DFT results

With r2SCAN+rVV10, we obtain for Li2Tl2SnTe4 [Fmm2] a crystal density of 6.41 g/cc, a decomposition energy (negative if stable) of 19 meV atom⁻¹ and an E_coh per atom of 2.95 eV atom⁻¹.
Calculations on spinel Lu2MgSe4 with DFT-r2SCAN yield a crystal density of 6.10 g/cc, a decomposition energy (negative if stable) of -9 meV atom⁻¹ and an E_coh per atom of 4.85 eV atom⁻¹.
With r2SCAN+rVV10, we obtain for Ag3BiSe4 [C2/m] a crystal density of 7.76 g/cc, a decomposition energy (negative if stable) of 27 meV atom⁻¹, an E_coh per atom of 3.05 eV atom⁻¹ and a density of states at the Fermi level of 0.37 per eV per atom.
Calculations on Y4PtCu3 [Pmm2] with DFT (LDA) yield a crystal density of 7.58 g/cc, a decomposition energy (negative if stable) of 8 meV atom⁻¹ and a density of states at the Fermi level of 0.70 per eV per atom.
Measurements on Cu3V2O8 (P-1) find a density of 4.5 g/cm³ (mcbirneyite, calculated from X-ray cell). Calculations on mcbirneyite (Cu3V2O8) with r2SCAN+U+rVV10 yield a crystal density of 4.59 g/cc and a decomposition energy (negative if stable) of 11 meV atom⁻¹.
Calculations on PrBeN [Cmcm] with DFT-r2SCAN yield a crystal density of 5.75 g/cc, a decomposition energy (negative if stable) of -4 meV atom⁻¹ and a density of states at the Fermi level of 0.27 per eV per atom.
With DFT-r2SCAN, we obtain for In3PTe3 [Pmn21] a crystal density of 5.37 g/cc, a decomposition energy (negative if stable) of 19 meV atom⁻¹ and an E_coh per atom of 2.90 eV atom⁻¹.
Calculations on V4GaC3 [P63/mmc] with DFT (LDA) yield a crystal density of 6.49 g/cc, a decomposition energy (negative if stable) of -6 meV atom⁻¹ and a density of states at the Fermi level of 0.31 per eV per atom.
With r2SCAN+rVV10, we obtain for BiTeSe4 [P2/m] a crystal density of 6.52 g/cc, a decomposition energy (negative if stable) of 96 meV atom⁻¹, an E_coh per atom of 2.72 eV atom⁻¹ and a density of states at the Fermi level of 0.51 per eV per atom.
Calculations on YMoN3 [C2/c] with r2SCAN+rVV10 yield a crystal density of 5.24 g/cc, a decomposition energy (negative if stable) of -37 meV atom⁻¹ and an E_coh per atom of 6.09 eV atom⁻¹.
With DFT-r2SCAN, we obtain for Li3V6O16 [Pm] a crystal density of 3.53 g/cc, a decomposition energy (negative if stable) of 1 meV atom⁻¹, an E_coh per atom of 5.67 eV atom⁻¹ and a density of states at the Fermi level of 0.04 per eV per atom.
Calculations on Ba4SbCl5 [Immm] with DFT-r2SCAN yield a crystal density of 3.68 g/cc, a decomposition energy (negative if stable) of 55 meV atom⁻¹ and an E_coh per atom of 4.22 eV atom⁻¹.
Measurements on AlSb (F-43m) find a density of 4.26 g/cm³ (300 K) and a cohesive energy of 160 kcal/mol. Calculations on zinc-blende AlSb with r2SCAN+rVV10 yield a crystal density of 4.23 g/cc and an E_coh per atom of 3.50 eV atom⁻¹.
With r2SCANh, we obtain for Ti4Al3C6 [P63/mmc] a crystal density of 4.20 g/cc and a decomposition energy (negative if stable) of 41 meV atom⁻¹.
Calculations on Mn5Co6Si [Immm] with DFT-r2SCAN yield a crystal density of 8.06 g/cc, a decomposition energy (negative if stable) of 49 meV atom⁻¹, an E_coh per atom of 4.34 eV atom⁻¹ and a density of states at the Fermi level of 0.49 per eV per atom.
Calculations on NaMgGa4 [Immm] with DFT-r2SCAN yield a crystal density of 4.67 g/cc, a decomposition energy (negative if stable) of 27 meV atom⁻¹, an E_coh per atom of 2.52 eV atom⁻¹ and a density of states at the Fermi level of 0.22 per eV per atom.
Calculations on AlSiCN [Pmc21] with DFT-r2SCAN yield a crystal density of 3.23 g/cc, a decomposition energy (negative if stable) of 200 meV atom⁻¹ and an E_coh per atom of 5.93 eV atom⁻¹.
With DFT-r2SCAN, we obtain for SrCaZn [Pnma] a crystal density of 2.91 g/cc, a decomposition energy (negative if stable) of 22 meV atom⁻¹, an E_coh per atom of 1.93 eV atom⁻¹ and a density of states at the Fermi level of 1.03 per eV per atom.
With DFT-r2SCAN, we obtain for Cu2CoO3 [Pmmn] a crystal density of 6.44 g/cc, a decomposition energy (negative if stable) of 151 meV atom⁻¹ and an E_coh per atom of 4.35 eV atom⁻¹.
Calculations on AgCdInSe3 [C2221] with r2SCAN+rVV10 yield a crystal density of 5.69 g/cc, a decomposition energy (negative if stable) of 2 meV atom⁻¹ and an E_coh per atom of 3.11 eV atom⁻¹.
Calculations on Ta3Te2 [I4/mmm] with vdW-DF-cx yield a crystal density of 12.11 g/cc, a decomposition energy (negative if stable) of 1 meV atom⁻¹ and a density of states at the Fermi level of 0.48 per eV per atom.
With DFT-r2SCAN, we obtain for Hf3TaAl2C2 [P3m1] a crystal density of 10.39 g/cc, a decomposition energy (negative if stable) of 38 meV atom⁻¹, an E_coh per atom of 6.91 eV atom⁻¹ and a density of states at the Fermi level of 0.31 per eV per atom.
With DFT-r2SCAN, we obtain for Co2Si3 [P63/mmc] (nonmagnetic calculation) a crystal density of 5.36 g/cc, an E_coh per atom of 4.97 eV atom⁻¹ and a density of states at the Fermi level of 0.37 per eV per atom.
Calculations on La6Au2C [P21/c] with DFT-r2SCAN yield a crystal density of 7.56 g/cc, a decomposition energy (negative if stable) of 1 meV atom⁻¹, an E_coh per atom of 4.71 eV atom⁻¹ and a density of states at the Fermi level of 0.88 per eV per atom.
With DFT-r2SCAN, we obtain for SmRhO3 [Pnma] a crystal density of 8.44 g/cc and a decomposition energy (negative if stable) of -64 meV atom⁻¹.
With DFT-r2SCAN, we obtain for LaMg3Ru [P21/m] a crystal density of 4.47 g/cc, a decomposition energy (negative if stable) of 37 meV atom⁻¹, an E_coh per atom of 3.22 eV atom⁻¹ and a density of states at the Fermi level of 0.58 per eV per atom.
With DFT-r2SCAN, we obtain for MoCrBe4 [P-3m1] a crystal density of 5.11 g/cc, a decomposition energy (negative if stable) of 37 meV atom⁻¹, an E_coh per atom of 4.32 eV atom⁻¹ and a density of states at the Fermi level of 0.09 per eV per atom.
Experiment gives Ba2HgS3 (Pnma) a density of 5.59 g/cm³ (measured density). Calculations on Ba2HgS3 [Pnma] with DFT-r2SCAN yield a crystal density of 5.55 g/cc, a decomposition energy (negative if stable) of 5 meV atom⁻¹ and an E_coh per atom of 3.95 eV atom⁻¹.
Calculations on ErVO4 [I41/a] with r2SCAN+rVV10 yield a crystal density of 6.88 g/cc and a decomposition energy (negative if stable) of 5 meV atom⁻¹.
With r2SCAN+rVV10, we obtain for Ca3Lu4O9 [R3] a crystal density of 7.02 g/cc, a decomposition energy (negative if stable) of 101 meV atom⁻¹ and an E_coh per atom of 6.74 eV atom⁻¹.
Calculations on Ta54C [P4/mmm] (no spin) with DFT-r2SCAN yield a crystal density of 16.53 g/cc, an E_coh per atom of 7.97 eV atom⁻¹ and a density of states at the Fermi level of 1.154 per eV per atom.
Calculations on Ge2AsTe4 [C2/m] with r2SCAN+rVV10 yield a crystal density of 6.20 g/cc, a decomposition energy (negative if stable) of 81 meV atom⁻¹, an E_coh per atom of 2.99 eV atom⁻¹ and a density of states at the Fermi level of 0.32 per eV per atom.